Computed values

Calculations on Y2BiRuO8 in Cmmm with r²SCAN (remark: has imaginary modes; without LO-TO splitting) yield an ω<sub>max</sub>(Γ) of 745 1/cm.